With transition-state theory on r2SCAN+rVV10, we obtain for the reaction GaCl3(g) + H* → GaCl2* + HCl(g) (exchange with a surface group; the two bonds swap partners) at a surface Si atom on Si(001)-(2×1)-H surface (2.36 nm² simulation cell) (remark: not checked against measurements) a base-10 logarithm of the per-site rate (s⁻¹, per free site) of barrier crossing from the gas at 1 Torr and 400 °C of -1.9, a base-10 logarithm of the per-site rate (s⁻¹, per free site) of barrier crossing from the gas at 1 Torr and 600 °C of -0.9, a base-10 logarithm of the per-site rate (s⁻¹, per free site) of barrier crossing from the gas at 1 Torr and 800 °C of -0.2, a base-10 logarithm of the per-site rate (s⁻¹, per free site) of barrier crossing from the gas at 1 Torr and 1000 °C of 0.3, a log10 k (s⁻¹) for barrier crossing from the adsorbed state, 400 °C of 4.6 and a log10 k (s⁻¹) for barrier crossing from the adsorbed state, 600 °C of 6.5.

With RPBE//rev-vdW-DF2, we obtain for the reaction cyclo[C(CHC)CHCHCHCH]* → cyclo[C(CC)CHCHCHCH]* + H* on Mo(110) an activation energy from the adsorbed reactant of 0.84 eV.

With r2SCAN+rVV10//rev-vdW-DF2, we obtain for solid Ga(py)Cl2H (molecular crystal, space group P-1, 4 formula units per primitive cell) (remark: the same calculation in rev-vdW-DF2 missed its lab check on differences between like compounds) a sublimation energy at 0 K without ZPE of 113.6 kJ mol⁻¹ and a heat of sublimation at 298 K (approximated as static energy − 2RT) of 108.6 kJ mol⁻¹.

Calculations on Ag2ScAl [Fm-3m] ((001) top surface, current along [110], single crystal with fully diffuse surfaces) with r2SCAN + a Boltzmann size-effect model (remark: not checked against measurements; its bulk resistivity comes from a calculation that missed its lab check) yield a square-wire resistivity at 295 K and 5 nm linewidth of 49.8 μΩ cm, a square-wire resistivity at 295 K and 10 nm linewidth of 32.7 μΩ cm and a square-wire resistivity at 295 K and 20 nm linewidth of 24.4 μΩ cm.

With DD-r2SCAN, we obtain for a vacant Zr site (VZr) in monoclinic ordered Hf$_{0.5}$Zr$_{0.5}$O$_{2}$ [Pc] (total magnetic moment 1 μB for q = -1 and 0 μB for q = -2) (remark: such values missed their lab check) a lattice relaxation energy in charge state -1, starting from the relaxed structure of charge state -2 of 1.54 eV, a Huang–Rhys S of the final charge state -1 after a vertical transition at the geometry of charge state -2 of 37, an effective harmonic phonon energy of the q = -1 potential energy curve in the -1/-2 configuration coordinate diagram of 37 meV, a lattice relaxation energy in charge state -2, starting from the relaxed structure of charge state -1 of 1.64 eV, a Huang–Rhys S of the final charge state -2 after a vertical transition at the geometry of charge state -1 of 37 and an effective harmonic phonon energy of the q = -2 potential energy curve in the -1/-2 configuration coordinate diagram of 40 meV.

With HSE06 (partly with r2SCAN force constants) + T-matrix and Boltzmann transport, we obtain for Rh on the Mg site (RhMg) in MgO (defects of charge +1, ignoring scattering from mobile carriers) (remark: the same calculation in r2SCAN missed its lab check on dopants that give free carriers; the defect's scattering is probably a little low) a defect concentration giving Δκ$_{L}$/κ$_{L}$,0 = −10% at room temperature of 3.5e+19 cm⁻³ and a defect concentration giving Δκ$_{L}$/κ$_{L}$,0 = −50% at room temperature of 5.4e+20 cm⁻³.

With DLPNO-CCSD(T)/CBS//B3LYP-D4 plus ωB97M-V/SMD solvation, we obtain for HF-mediated hydrolytic cleavage of the Si–Si bond of the silicon model cluster SiH(SiH$_{3}$)$_{2}$-SiH$_{3}$ in water (direct mechanism with no adduct intermediate, 3 additional explicit waters, etchant concentration 1 mol/L) (remark: this method missed its lab check) a Gibbs energy of activation at 25 °C taken as the largest increase from the reactants or any preceding minimum of 175.3 kJ mol⁻¹ and a log10(k$_{Eyring}$/s⁻¹) per bond at 25 °C with 1 mol/L etchant of -17.9.

Calculations on N occupying the oxygen site in amorphous 1:1:2 In-Ga-Zn oxide (local environment of the original O: Zn–O 1.94 and 2.00 Å, In–O 2.12 Å, Ga–O 2.14 Å) with HSE06 (relaxed in HSE06) (remark: a learned potential made the glass; not checked against measurements, and a related check on crystals missed; one site in one model) yield a ΔE$_{rxn}$ of O vacancy filling (½N$_{2}$ reference, charge 0 → -1, E$_{F}$ = E$_{C}$, negative when favored) of -0.03 eV and a ΔE$_{rxn}$ of O vacancy filling (½N$_{2}$ reference, charge +2 → -1, E$_{F}$ = E$_{C}$, negative when favored) of -1.23 eV.

With optB88-vdW//rev-vdW-DF2, we obtain for the elementary step H$_{2}$(ads) + F(ads) → HF(ads) + H(ads) on Ir(211) (remark: the same calculation in rev-vdW-DF2 missed its lab check; the program warned about an electronic state; the path may rise further; only an estimate, as no saddle converged) a barrier height from the separately adsorbed reactants of 0.11 eV.

Calculations on Ga silicate Ga-O scission by HF$_{2}$⁻ (Ga(OH)$_{2}$(H$_{2}$O)-OSi(OH)$_{3}$ cluster, aqueous phase) (plus 3 explicit H2O, etchant conc. 1 M, route beginning with attachment of the incoming group to the metal) with LC-ωPBE-D3(BJ)/SMD//B3LYP-D4 (remark: this method missed its lab check; the metal has fewer neighbors than in many solids, so may react far more easily than its film; the metal may hold too few waters; ωB97M-V's barriers on metals are below measured ones; forms with a further bridge, which can be much lower, were left out) yield a Gibbs energy of activation at 25 °C taken as the largest increase from the reactants or any preceding minimum of 34.5 kJ mol⁻¹ and a log10(k$_{Eyring}$/s⁻¹) per bond at 25 °C with 1 mol/L etchant of 6.8.

Calculations on the mean spectrum of 8 random O atoms in amorphous oxide with a metal composition of In:Ga:Zn = 1:1:4 (defect-free, melt-quenched sample 2, broadened by 1 eV, energy scale aligned to the experimental peak of ZnO) with LAK with a full core hole on r2SCAN geometries (remark: not checked against measurements; a learned potential made the glass) yield a peak photoabsorption cross section in the single-peaked O K-edge spectrum of 1.04 Mb.

Calculations on C15 Pd$_{2}$Ca [Fd-3m] (structure optimized with r2SCAN) with LAK yield an average carrier speed at the Fermi level of 5.27 ×10⁵ m/s.

Calculations on an N atom (in C11H24HfN3; bonded to H, 2 C and Hf) of reacted HfCp(NMe2)3 (turned into C11H24HfN3 (with H from the slab, on O)) on anatase TiO$_{2}$(001) hydroxylated to 4.7 terminal OH groups/nm² (at a coverage of 0.78/nm²) with PBEsol ΔSCF on r2SCAN+rVV10 geometries (remark: not checked against measurements; the real surface's full reconstruction is left out; other products may be lower) yield a N 1s core-level shift relative to N bonded to 2 C and one Hf in gas-phase CpHf(NMe2)3 of 1.96 eV.

Calculations on a pair made of C on the O site and Si on the Hf site (CO–SiHf) in monoclinic HfO$_{2}$ (charge +4, at a 3-fold site of O, C1 symmetry, local vibrational mode: the 2nd highest of 3, mainly a stretch of O-C) with r2SCAN (remark: its lab check passed, but had no case like this) yield a ν$_{harm}$ of 1355 cm-1, a harmonic frequency with ¹³C substituted for ¹²C at the defect C atom of 1320 cm-1 and an ω$_{harm}$ (¹⁶O→¹⁸O, one O at 1.30 Å from defect C) of 1333 cm-1.

Calculations on Gd-doped layered hexagonal GaN (16.7% of cation sites, layers held flat) (stress-free, Ga$_{40}$Gd$_{8}$N$_{48}$ SQS supercell, one configuration) with HSE06 on r2SCAN+rVV10 geometries (remark: not checked against measurements; 4f levels left out) yield a valence band offset relative to the wurtzite phase (anion-aligned) of 0.67 eV and a conduction band minimum relative to that of the wurtzite phase, anion-aligned of -0.15 eV.

With r2SCAN, we obtain for interstitial O in amorphous In-Ga-Zn-O with an In:Ga:Zn atomic ratio of 2:1:2 (site forming a peroxide in charge state 0, one O bonded to Zn (1.95 Å) and In (2.14 Å), the other to two In (2.17 and 2.34 Å), Fermi level at the CBM, relative to ½O$_{2}$) (remark: a learned potential made the glass; not checked against measurements, and a related check on crystals missed; one site in one model) an E^f (q = 0) of 0.80 eV and an E^f (q = -2) of -0.11 eV.

Calculations on the Σ21 (541)[-111] symmetric tilt grain boundary in bcc Fe with PBEsol (remark: not checked against measurements) yield a work of separation of the interface of 4.51 J m-2.

With ωB97X-D3(BJ), we obtain for the gas-phase ligand exchange Ti(N(CH3)2)4 + AlCl3 → Ti(N(CH3)2)3Cl + Al(N(CH3)2)Cl2 a new Ti–Cl bond length in the first product of 2.28 Å, a MBO(Ti–Cl) for the new bond in the first product of 0.99, a Ti Hirshfeld charge (first product) of 0.45 e, a newly formed Al–N bond distance in product 2 of 1.75 Å, a Mayer bond order of the new Al-N bond in the second product of 1.25 and a Hirshfeld partial charge q(Al) in the second product of 0.55 e.

Calculations on an isolated system of one neutral chlorine atom and one neutral bromine atom (lowest state identified, atoms colliding head-on, vs. initial relative kinetic energy) with scalar-relativistic Hartree-Fock (remark: not checked against measurements) yield a distance of closest approach at 1 eV of 1.806 Å, a distance of closest approach at 3 eV of 1.697 Å, a distance of closest approach at 10 eV of 1.517 Å, a distance of closest approach at 30 eV of 1.304 Å, a distance of closest approach at 100 eV of 1.036 Å and a distance of closest approach at 300 eV of 0.766 Å.

Calculations on the gas-phase reaction SiFI3 → SiFI2 + I with CCSD(T)//PBE0-D3(BJ) yield a heat of reaction, ΔH, at 298 K of 289.8 kJ mol⁻¹.

With PBEsol, we obtain for the Sr$_{4}$Ti$_{3}$O$_{10}$ member of the Ruddlesden-Popper homologous series ((001) film clamped to the lattice of SrVO3, space group Cmce, the ideal Ruddlesden-Popper cell's axes a ≤ b) (remark: the same calculation in r2SCAN+rVV10 missed its lab check; r2SCAN+rVV10 missed a lab check of how strain shifts anatase's soft mode) a soft-mode frequency ω$_{s}$ in the a direction of 124 cm-1, a wavenumber of the soft transverse optical phonon polarised along b of 124 cm-1, a c-axis soft-mode frequency of 191 cm-1, a fraction of the a-axis ionic permittivity due to the soft mode of 0.16, a relative contribution of the soft mode to the lattice dielectric constant along b of 0.16 and a soft-mode dielectric strength normalised to the sum over all polar phonons (E ∥ c) of 0.41.

With RPBE//rev-vdW-DF2, we obtain for Ni(EtCp)2 adsorbed on Ni(111) (remark: the same calculation in rev-vdW-DF2 missed its lab check) an adsorption energy E$_{ads}$ (negative = bound) of 0.13 eV and a ΔE$_{f}$ (vs. Ni(s), CH$_{4}$(g), H$_{2}$(g)) of 17.14 eV.

With rev-vdW-DF2, we obtain for the sublimation 1/2 Cu2(C14H25N2O)2(s) → CuC14H25N2O(g) (C14H25N2O has SMILES COC(=NC1CCCCC1)[N-]C1CCCCC1) (crystalline molecular solid, P21/c symmetry, primitive-cell Z = 2) (remark: this method missed its lab check on differences between like compounds; this functional's sublimation energies depend on the pseudopotentials) a sublimation energy at 0 K without ZPE of 337.5 kJ mol⁻¹ and a Δ$_{sub}$H at 298 K of 331.6 kJ mol⁻¹.

With HSE06 ΔSCF, we obtain for an O atom (bonded to 1 H at 0.96 Å and 1 Si at 1.61 Å with an angle of 123°; 5.7 Å into the amorphous SiO2 from the interface) in a stack of SiO$_{2}$ layer on the (110) surface of silicon (remark: atoms' shifts narrowly missed their lab check; one small model of the interface) an O 1s chemical shift from the average binding energy in the bulk-like region of the amorphous SiO$_{2}$ of 0.31 eV.

With r2SCAN+rVV10, we obtain for the reaction O-AlMe2* + O → O-AlMe(CH2)* + OH (hydrogen abstraction by a radical; following O-H* + AlMe3 → O-AlMe2* + CH4; the grafted Al is bonded to one O and one OH of the surface) on hydroxylated α-Al2O3(0001), with 15.3 bridging OH per nm² (1.37 nm² cell) a ZPE contribution to the adsorption energy of the precursor state before reaction of -0.02 eV and a difference in zero-point energy between the separated products and the separated reactants (products minus reactants) of -0.13 eV.

With harmonic transition-state theory on rev-vdW-DF2, we obtain for AlH$_{2}$I(ads) → AlH$_{2}$(ads) + I(ads) on Al-terminated γ-TiAl(110) (remark: this method missed its lab check on barriers; a bond is so stretched that an adsorbate may be little more than its pieces) a log10 of the forward rate coefficient in s⁻¹ at 200 °C of 8.6, a log10 of the forward rate coefficient in s⁻¹ at 300 °C of 9.4 and a log10 of the forward rate coefficient in s⁻¹ at 400 °C of 9.9.

With ωB97M-V//ωB97X-D3(BJ), we obtain for the gas-phase dissociative ionization e⁻ + GeHMeCl → GeHCl⁺ + CH3 + 2 e⁻ (remark: not checked against measurements) a thermochemical reaction threshold ΔE(0 K) of 11.08 eV.

With HSE06 on r2SCAN geometries, we obtain for an O atom (bonded to 2 In and 2 Zn; to 1 In and 2 Zn without the defect; 3.39 Å from the defect) at interstitial H (charge +1; as a hydroxyl; nearest metals Zn at 2.3 Å, Zn at 2.3 Å, Zn at 2.7 Å, Zn at 2.7 Å and Ga at 2.8 Å) in amorphous oxide with a metal composition of In:Ga:Zn = 2:1:3 (remark: such values missed their lab check; a learned potential made the glass) a ¹⁷O quadrupole coupling C_Q (eQV_zz/h) of -1.99 MHz.

Calculations on Cl occupying the oxygen site in amorphous 1:3:6 In-Ga-Zn oxide (site: O, original bonds: Zn 1.93/1.98/2.00/2.11 Å, Fermi level: CBM, reference states: ½Cl$_{2}$ and ½O$_{2}$) with DD-PBE0 (remark: a learned potential made the glass; not checked against measurements; one site in one model) yield an E^f (q = +1) of 1.68 eV and an E^f (q = -1) of 2.76 eV.

With CCSD(T)//ωB97X-D3(BJ), we obtain for the gas-phase dissociative ionization e⁻ + (CF3)2C=CH2 → (CF3)2CCH + H⁺ + 2 e⁻ (parent molecule: hexafluoroisobutene) a thermochemical reaction threshold ΔE(0 K) of 18.46 eV.

With a collision-limit estimate on ωB97M(2)//PBE0-D3(BJ), we obtain for the gas-phase reaction Hf(MeCp)Cl3 → Hf(MeCp)Cl2 + Cl (remark: not checked against measurements) an upper bound on log10(k∞/s⁻¹) at 200 °C of -36.8, an upper bound on log10(k∞/s⁻¹) at 300 °C of -27.4 and an upper bound on log10(k∞/s⁻¹) at 400 °C of -20.8.

Calculations on Cu on the In site (CuIn) in c-In$_{2}$O$_{3}$ (In sublattice position coordinated by 6 O atoms, mean separation 2.18 Å, total spin magnetization 2 μB (charge state 0), 1 μB (charge state -1), metastable state of the -1 defect) with r2SCAN (remark: one charge would lose its carrier to a band) yield a generalized coordinate change ΔQ, charge states 0/-1 of 2.38 amu^½ Å and a largest single-atom relaxation between charge states 0 and -1 of 0.28 Å.